Computed values

Within PBEsol+DMFT, a neutral Co-on-Ag antisite defect (Co(Ag)) in Mo₆CoAg in Pm3̄ (periodic cell with 32 atoms) is found to have a largest long-lived d-shell local moment in the paramagnetic state of 0.537 μB and a maximum short-time (τ = 0) d-shell moment of 1.777 μB. A 2D form of dichlorodioxomolybdenum(VI) in Pmc2₁ (2-layer stack) was studied in rVV10, where its E_vac − E_CBM equals 6.04 eV. A Ni-on-Fe substitution (Ni(Fe)) in CuFeCl₃Br in P1 (sublattice concentration 1/4) was studied in r2SCAN, where its total magnetic moment per cell equals 2 μB and its maximum local spin moment equals 3.792 μB. Within LDA, the (100) face of RuFeSi in Cmcm (slab thickness = 5.7 Å) is found to have a magnetic moment of 0.77 μB/atom. A Sb-on-P substitution (Sb(P)) (next to 3 Hf, 1 Sc and 2 Y) in YScHf₂P₄ in P2/m (sublattice concentration 1/16) was studied in r2SCAN, where its a equals 6.574 Å, its b lattice parameter equals 3.804 Å, its lattice parameter c equals 6.633 Å, its average distance from the dopant site to its 6 nearest neighbors equals 2.845 Å and its change in average atomic volume equals 2.109 %. Within HSE06, the (010) surface of SrMg2CrN4 in Pmn21 (11.2 Å film) is found to have a surface energy σ of 1.06 J/m^2. The (110) face of TiMo₂ in I4/mmm (slab thickness = 11.0 Å) was studied in HSE06 (remark: doubtful: it includes the strain energy of another functional's geometry), where its surface energy σ equals 2.68 J/m^2. Ba₅In₂Sn in Fmmm was studied in r2SCAN, where its electronic DOS in a window of about ±0.4 eV centered on the Fermi energy equals 0.953 states/eV per atom. Within PBEsol, Pd₃Ni₃GeSi₂ in P6̄2m is found to have a calculated energy band gap of 0.00 eV. Within PET-OMat-S (machine-learned potential), CuGa₃Ge in P3₁21 is found to have a shear modulus (VRH average) of 18.95 GPa, a Hill-averaged Young's modulus of 51.48 GPa, a C11 of 84.55 GPa, a C12 of 39.22 GPa, a C13 of 52.70 GPa and a C33 of 92.43 GPa. A neutral Si-on-Ge antisite defect (Si(Ge)) (site 8 of 9) in SnGe₉Si₂ in Cm (36-atom supercell, elemental reference states) was studied in SevenNet-0 (machine-learned potential), where its energy of formation equals -0.01 eV. Within HSE06, LuLaO₂ in R3̄m (remark: doubtful: it includes the strain energy of another functional's geometry) is found to have an E_form of -2.93 eV/atom. BaSrMg2Si2 in P4mm was studied in r2SCAN, where its electronic DOS in a window of about ±0.4 eV centered on the Fermi energy equals 0.101 states/eV per atom. Within HSE12s, the (010) face of Cu₂HgGeSSe₃ in Cm (slab thickness = 4.0 Å) is found to have an E_vac − E_CBM of 4.45 eV. A Zn-on-Al substitution (Zn(Al)) (4-fold site) in CaPtAl₄ in P2₁/m (sublattice concentration 1/16) was studied in PET-OMat-S (machine-learned potential), where its substitutional energy equals 0.53 eV. Within r²SCAN+D3(BJ)-ATM, Ca₅Mg in P6̄m2 is found to have an E_form of 0.04 eV/atom. Within r2SCAN, NiAu₂ in C2/m is found to have an electronic DOS in a window of about ±0.2 eV centered on the Fermi energy of 0.582 states/eV per atom, a DOS spin polarization near EF of -49.44 % and a maximum local spin moment of 0.599 μB. TaCoCuAl in F4̄3m was studied in MACE-MPA-0 (machine-learned potential), where its K0 equals 214 GPa. The (112̄0) face of Cs₃Cl₂Br in P3̄m1 (slab thickness = 12.4 Å) was studied in PBEsol+D3(BJ), where its surface energy σ equals 0.35 J/m^2. Within HSE06, yttrium selenide fluoride in P4/nmm is found to have an a of 3.865 Å, a lattice parameter c of 7.082 Å, a density of 5.867 g/cc, a nearest-neighbor distance averaged over all atoms of 2.612 Å and a separation of the closest pair of atoms of 2.463 Å. Within AM05, barium hexafluoridorhodate(IV) in R3̄m is found to have an electronic DOS in a window of about ±0.4 eV centered on the Fermi energy of 0.662 states/eV per atom, a DOS spin polarization near EF of -51.01 % and a maximum local spin moment of 0.636 μB. The (110) face of Zr₄Ru in I4/m (slab thickness = 11.0 Å) was studied in HSEsol, where its work function equals 3.65 eV. beta-zinc pyrovanadate in C2/m was studied in r2SCAN, where its median optical excitation energy equals 5.731 eV. Within r²SCAN+rVV10, a Te-on-As substitution (Te(As)) in Ga₇AlP₆As₂ in Cmm2 (sublattice concentration 1/4) is found to have a substitutional energy of 1.53 eV. Within N12, Zr₂PtGa₃ in P6₃/mmc is found to have an electronic DOS in a window of about ±0.4 eV centered on the Fermi energy of 0.789 states/eV per atom. Cu substituting for Mg (site 2 of 2) in Mg3Zn5O8 in Fmm2 (1 in 6) was studied in LDA+U, where its total magnetic moment per cell equals 1 μB and its maximum local spin moment equals 0.630 μB. Within PBEsol, GdNi2Pd2In in Imm2 is found to have a density of 10.50 g/cc, a nearest-neighbor distance averaged over all atoms of 2.652 Å, an a of 4.998 Å, a b lattice parameter of 5.316 Å, a lattice parameter c of 7.171 Å and an average nearest-neighbor distance around Ni (CN = 6) of 2.538 Å. Within SevenNet-l3i5 (machine-learned potential), CoCuSn4 in R-3m is found to have a shear modulus (VRH average) of 16.94 GPa, a Hill-averaged Young's modulus of 47.02 GPa, a C11 of 90.55 GPa, a C12 of 56.18 GPa, a C13 of 60.96 GPa and a C33 of 89.33 GPa. The (101̄0) face of Na₆OTe₂ in P3̄m1 (slab thickness = 17.6 Å) was studied in HSE06, where its ionization energy equals 4.93 eV. A H-on-O substitution (H(O)) (site 1 of 4) in dimagnesium silicate in Cmc2₁ (sublattice concentration 1/24) was studied in HSE06, where its substitutional energy equals 7.22 eV. The (112̄0) face of V₃WAl₂C₂ in P3m1 (slab thickness = 5.8 Å) was studied in r2SCAN, where its surface energy σ equals 2.93 J/m^2. Within PBEsol, a (100)-cut slab of CaIrP (ca. 8 Å thick, in the ordered crystal's own setting, outermost Ca sites occupied by Sr) is found to have an electronic DOS in a window of about ±0.2 eV centered on the Fermi energy of 0.460 states/eV per atom, a DOS spin polarization near EF of 5.82 % and a maximum local spin moment of 0.012 μB.